hexagonal ReTaN$_2$ (P$\bar{6}$m2)
functional: GGA-PBEsol
volumetric mass density: 15.99 g/cc
decomposition energy ΔE$_d$ (compound minus competing phases): 487 meV atom⁻¹
DOS at the Fermi level: 0.56 per eV per atom

monoclinic VLi$_2$O$_3$ (C2/c)
functional: r2SCAN+U
volumetric mass density: 3.65 g/cc
decomposition energy ΔE$_d$ (compound minus competing phases): 31 meV atom⁻¹

Ti4N3 (R-3m)
functional: r²SCAN
volumetric mass density: 5.19 g/cc
decomposition energy ΔE$_d$ (compound minus competing phases): 21 meV atom⁻¹
cohesive energy per atom: 6.48 eV per atom
DOS at the Fermi level: 0.50 per eV per atom

monoclinic V$_2$CrAlO$_8$ (C2/m)
functional: r2SCAN+U
volumetric mass density: 3.83 g/cc
decomposition energy ΔE$_d$ (compound minus competing phases): 9 meV atom⁻¹

trigonal GaAsHI (P3m1)
functional: r2SCAN+rVV10
volumetric mass density: 4.60 g/cc
decomposition energy ΔE$_d$ (compound minus competing phases): 53 meV atom⁻¹
cohesive energy per atom: 2.74 eV per atom

monoclinic WNb$_2$Zr$_3$C$_6$ (C2/m)
functional: r²SCAN
volumetric mass density: 8.34 g/cc
cohesive energy per atom: 7.68 eV per atom
DOS at the Fermi level: 0.30 per eV per atom

monoclinic Cd$_2$Cs$_2$Te$_3$ (C2/c)
functional: r2SCAN+rVV10
volumetric mass density: 5.10 g/cc
decomposition energy ΔE$_d$ (compound minus competing phases): 37 meV atom⁻¹
cohesive energy per atom: 2.59 eV per atom

rhombohedral Au$_2$Li (R$\bar{3}$m)
functional: r²SCAN
volumetric mass density: 13.71 g/cc
decomposition energy ΔE$_d$ (compound minus competing phases): 96 meV atom⁻¹
cohesive energy per atom: 3.12 eV per atom
DOS at the Fermi level: 0.26 per eV per atom